Computed values

1. Pd₂Ag₃Au₄ [C2/m, No. 12]: r²SCAN+rVV10 crystallographic density D_x 14.80 g/cc, energy relative to competing phases 34 meV per atom, crystal binding energy relative to isolated atoms 3.82 eV atom⁻¹, total density of states (TDOS) at E_F 0.32 per eV per atom
2. BaNi₂Ge₂ [I4/mmm, No. 139]: PBE crystallographic density D_x 6.46 g/cc, energy relative to competing phases 27 meV per atom, crystal binding energy relative to isolated atoms 4.25 eV atom⁻¹, total density of states (TDOS) at E_F 0.63 per eV per atom
3. RbKGeF6 [F-43m]: r2SCAN crystallographic density D_x 3.54 g/cc, energy relative to competing phases 10 meV per atom, crystal binding energy relative to isolated atoms 4.19 eV atom⁻¹
4. ThTe [Pm-3m]: r2SCAN crystallographic density D_x 10.36 g/cc, energy relative to competing phases -58 meV per atom, crystal binding energy relative to isolated atoms 5.35 eV atom⁻¹, total density of states (TDOS) at E_F 0.43 per eV per atom; vs measured: density 10.65 g/cm³ (CsCl type, X-ray density)
5. Ni₂In₂Bi [P3̄m1, No. 164]: r2SCAN crystallographic density D_x 8.96 g/cc, energy relative to competing phases 63 meV per atom, crystal binding energy relative to isolated atoms 3.39 eV atom⁻¹, total density of states (TDOS) at E_F 0.36 per eV per atom
6. NaLiCO₃ [C2/m, No. 12]: r2SCAN crystallographic density D_x 2.61 g/cc, energy relative to competing phases 24 meV per atom, crystal binding energy relative to isolated atoms 5.05 eV atom⁻¹
7. TlBO3 [C2/c]: r²SCAN+rVV10 crystallographic density D_x 8.09 g/cc, energy relative to competing phases 69 meV per atom, crystal binding energy relative to isolated atoms 5.13 eV atom⁻¹
8. RhPtGa₂ [Fm3̄m, No. 225]: r2SCAN crystallographic density D_x 12.80 g/cc, energy relative to competing phases 142 meV per atom, crystal binding energy relative to isolated atoms 4.78 eV atom⁻¹, total density of states (TDOS) at E_F 0.72 per eV per atom
9. CsTaSe₃ [P6₃/mmc, No. 194]: PBE crystallographic density D_x 5.67 g/cc, energy relative to competing phases 17 meV per atom, crystal binding energy relative to isolated atoms 4.33 eV atom⁻¹, total density of states (TDOS) at E_F 0.37 per eV per atom
10. cubic Laves phase GdPt₂: r2SCAN crystallographic density D_x 16.08 g/cc, crystal binding energy relative to isolated atoms 6.27 eV atom⁻¹, total density of states (TDOS) at E_F 0.48 per eV per atom
11. NaCdPO₄ [Fdd2, No. 43]: r²SCAN+rVV10 crystallographic density D_x 4.50 g/cc, crystal binding energy relative to isolated atoms 4.73 eV atom⁻¹
12. ZnAl₂Te₄ [Pc, No. 7]: r2SCAN crystallographic density D_x 4.78 g/cc, energy relative to competing phases 6 meV per atom, crystal binding energy relative to isolated atoms 3.11 eV atom⁻¹; vs measured: ZnAl2Te4 (phase not stated): density 4.95 g/cm³ (defect chalcopyrite structure uncertain)
13. ThRh [Pm-3m]: r²SCAN+rVV10 crystallographic density D_x 12.54 g/cc, energy relative to competing phases 276 meV per atom, crystal binding energy relative to isolated atoms 6.83 eV atom⁻¹, total density of states (TDOS) at E_F 0.80 per eV per atom
14. orthorhombic CsCaI₃ [Pnma, No. 62]: r2SCAN crystallographic density D_x 3.98 g/cc, energy relative to competing phases 9 meV per atom, crystal binding energy relative to isolated atoms 3.16 eV atom⁻¹; vs measured: density 4.1 g/cm³ (single crystal)
15. Sr₃AuH₅ [Cmcm, No. 63]: r2SCAN crystallographic density D_x 5.02 g/cc, crystal binding energy relative to isolated atoms 2.88 eV atom⁻¹
16. CaGeCl4 [C2]: vdW-DF-cx crystallographic density D_x 2.58 g/cc, energy relative to competing phases 17 meV per atom
17. rock-salt HgPo: r²SCAN+rVV10 crystallographic density D_x 11.41 g/cc, energy relative to competing phases 56 meV per atom, crystal binding energy relative to isolated atoms 1.58 eV atom⁻¹, total density of states (TDOS) at E_F 0.60 per eV per atom; vs measured: density 11.1 g/cm³ (halite type)
18. LiCuSb [F4̄3m, No. 216]: r2SCAN crystallographic density D_x 5.89 g/cc, energy relative to competing phases 1 meV per atom, crystal binding energy relative to isolated atoms 3.02 eV atom⁻¹, total density of states (TDOS) at E_F 0.37 per eV per atom
19. Pd3Pb2Te2 [Pmmn]: r2SCAN crystallographic density D_x 9.58 g/cc, energy relative to competing phases 3 meV per atom, crystal binding energy relative to isolated atoms 3.62 eV atom⁻¹, total density of states (TDOS) at E_F 0.23 per eV per atom; vs measured: density 9.9 g/cm³ (pašavaite, directly measured, synthetic)
20. Ni₃Cu₂Be₄Zn₂ [I4/mmm, No. 139]: r2SCAN crystallographic density D_x 7.11 g/cc, energy relative to competing phases 21 meV per atom, crystal binding energy relative to isolated atoms 3.92 eV atom⁻¹, total density of states (TDOS) at E_F 0.33 per eV per atom
21. BaGa₂H₂ [P3̄m1, No. 164]: r2SCAN crystallographic density D_x 5.29 g/cc, energy relative to competing phases -92 meV per atom, crystal binding energy relative to isolated atoms 3.03 eV atom⁻¹, total density of states (TDOS) at E_F 0.04 per eV per atom
22. ZrNiH [Cmcm, No. 63]: r2SCAN crystallographic density D_x 7.30 g/cc, energy relative to competing phases 82 meV per atom, crystal binding energy relative to isolated atoms 4.68 eV atom⁻¹, total density of states (TDOS) at E_F 0.47 per eV per atom
23. HoIrSi3 [I4mm]: r2SCAN crystallographic density D_x 8.69 g/cc, total density of states (TDOS) at E_F 0.25 per eV per atom
24. M-fergusonite SmTaO₄: r2SCAN crystallographic density D_x 8.51 g/cc, energy relative to competing phases -65 meV per atom; vs measured: density 8.55 g/cm³ (X-ray diffraction)
25. Ca₃Y₃Pd₆H [R3, No. 146], spin polarisation off: r2SCAN crystallographic density D_x 6.19 g/cc, crystal binding energy relative to isolated atoms 4.25 eV atom⁻¹, total density of states (TDOS) at E_F 0.314 per eV per atom
26. AcTe [Pm3̄m, No. 221]: PBE crystallographic density D_x 8.73 g/cc, energy relative to competing phases 99 meV per atom, crystal binding energy relative to isolated atoms 4.44 eV atom⁻¹, total density of states (TDOS) at E_F 0.81 per eV per atom
27. Ag3Mo2O8 [P-1]: r2SCAN crystallographic density D_x 6.17 g/cc, crystal binding energy relative to isolated atoms 4.64 eV atom⁻¹
28. GaSbF₈ [C2/m, No. 12]: r2SCAN crystallographic density D_x 4.31 g/cc, energy relative to competing phases 75 meV per atom, crystal binding energy relative to isolated atoms 3.77 eV atom⁻¹
29. CsLiY₂O₄ [R3̄m, No. 166]: r2SCAN crystallographic density D_x 5.19 g/cc, crystal binding energy relative to isolated atoms 5.69 eV atom⁻¹
30. IrTeSe [Pnma, No. 62]: r2SCAN crystallographic density D_x 10.12 g/cc, crystal binding energy relative to isolated atoms 4.34 eV atom⁻¹, total density of states (TDOS) at E_F 0.243 per eV per atom
31. Ag4BrCl3 [Pm-3m]: r²SCAN+rVV10 crystallographic density D_x 5.96 g/cc, energy relative to competing phases 5 meV per atom, crystal binding energy relative to isolated atoms 2.87 eV atom⁻¹
32. Gd₃O₄I [R3̄m, No. 166]: BEEF-vdW crystallographic density D_x 7.29 g/cc